Computed values

| Compound | Space group | Theory | Remark | E_form [eV/atom] | experiment |
|---|---|---|---|---|---|
| BaCuSF | P4/nmm | SevenNet-0 (machine-learned potential) | - | -2.05 | - |
| ordered Ta2NbMo0.5W0.5Co2 | Amm2 | r²SCAN+rVV10 | - | -0.10 | - |
| Ga2AlNP2 | I-4m2 | HSE06 hybrid DFT | - | -0.39 | - |
| ordered Cu2Cd0.5Hg0.5SnTe4 | Amm2 | SG4 | - | -0.12 | - |
| YScInN3 | P4/nmm | HSE06 hybrid DFT | doubtful: it includes the strain energy of another functional's geometry | -1.17 | - |
| Al2S3 | Cmc21 | PET-OMat-S+D3(BJ) (machine-learned potential) | - | -1.17 | Al2S3 (P61): formation enthalpy -724 kJ/mol (single crystal, 298 K) |
| Ti3Ta2NbGeSi2 | Amm2 | vdW-DF2 | - | -0.38 | - |
| La2Pt2NiPd7 intermetallic | C2/m | DFT (PBEsol) | - | -0.57 | - |